Within SG4, AlNiSb (F-43m) is found to have a wavenumber of the lowest-lying optical phonon at the Brillouin zone centre (negative if imaginary) of 209.1 cm⁻¹. Within PET-OMAD-S (machine-learned potential), ZnNa2GeCl6 (R3) is found to have a wavenumber of the lowest-lying optical phonon at the Brillouin zone centre (negative if imaginary) of 35.98 cm⁻¹.